With r2SCAN+rVV10, we obtain for Ca3YSe4 in #65 a reflectance difference between polarizations at 633 nm of 2 points.
Calculations on MgSb3O6 in #148 with r2SCAN+rVV10 yield a reflectance difference between polarizations at 633 nm of 1 points.
With r²SCAN, we obtain for Ti3O4 in I4/mmm (wavelength: 633, thickness: 10) a reflectance difference between polarizations at 633 nm of 12 points.
With r²SCAN, we obtain for LaTh4N5 in #87 a reflectance difference between polarizations at 633 nm of 1 points.
With r²SCAN, we obtain for In11S16 in #115 a reflectance difference between polarizations at 633 nm of 0 points, an average interband ε2 from 800 to 2500 nm of 1.3, an average C_abs/V of a small sphere in water (λ = 700–1350 nm) of 1.11 μm² per μm³ and an average C_abs/V of a small sphere in water (λ = 400–700 nm) of 1.3 μm² per μm³.
With r²SCAN, we obtain for Y2BiO2 in #139 a reflectance difference between polarizations at 633 nm of 64 points, an average interband ε2 from 800 to 2500 nm of 1.4, an average C_abs/V of a small sphere in water (λ = 700–1350 nm) of 2.94 μm² per μm³ and an average C_abs/V of a small sphere in water (λ = 400–700 nm) of 27.2 μm² per μm³.
Calculations on LiMgPtGe in #216 (wavelength: 633, thickness: 10) with GGA-PBEsol yield a reflectance difference between polarizations at 633 nm of 0 points and an a* minus b* in the CIE L*a*b* colour space of 15.1.
With r²SCAN, we obtain for HfZr5N6 in #12 a reflectance difference between polarizations at 633 nm of 0 points, an average interband ε2 from 800 to 2500 nm of 7.4, an average C_abs/V of a small sphere in water (λ = 700–1350 nm) of 0.6 μm² per μm³ and an average C_abs/V of a small sphere in water (λ = 400–700 nm) of 70.5 μm² per μm³.
With r²SCAN, we obtain for La4Bi3Se in #13 a reflectance difference between polarizations at 633 nm of 1 points.
Calculations on CaRuO3 in #62 with r²SCAN yield a reflectance difference between polarizations at 633 nm of 2 points, an average interband ε2 from 800 to 2500 nm of 5.1, an average C_abs/V of a small sphere in water (λ = 700–1350 nm) of 17.4 μm² per μm³ and an average C_abs/V of a small sphere in water (λ = 400–700 nm) of 7.9 μm² per μm³.
With r²SCAN, we obtain for Cu2MnTe3 in #44 a reflectance difference between polarizations at 633 nm of 3 points, an average interband ε2 from 800 to 2500 nm of 7.8, an average C_abs/V of a small sphere in water (λ = 700–1350 nm) of 25.3 μm² per μm³ and an average C_abs/V of a small sphere in water (λ = 400–700 nm) of 16.9 μm² per μm³.
Calculations on NaCu2Te2 in #164 with r²SCAN yield a reflectance difference between polarizations at 633 nm of 16 points.